Simulation summary

HSE06 on r2SCAN+rVV10 geometries gives a freestanding ZrO₂ membrane with (1̄11) faces and 2 cation layers, derived from the monoclinic P21/c polymorph (4 O per face in a 44 Å² surface unit cell, each replaced with 2 F) (remark: not checked against measurements; it may have no barrier to the lower form; only metastable) a surface energy (mean of both faces, relative to the crystal and free HF and H2O at 0 K) of -0.89 J/m2, an energy relative to the bulk monoclinic (P21/c) phase and free HF and H2O at 0 K of -618.3 meV per cation, an energy change from the bare film (per O replaced by 2 F, taking up HF and giving off H2O, negative if favorable) of -1.322 eV, a magnitude of the difference between its faces' vacuum levels of 0.08 eV and a change in ionisation energy from the bare film (from the bulk band edge, mean of both faces) of 2.94 eV.

PBEsol gives the (110) surface of Cu (space group Fm-3m) (unreconstructed) (remark: not checked against measurements) a surface energy of 1.89 J/m2. When Cu (Fm-3m) is measured, the mean surface energy is 1.65 J/m² (solid-vapor).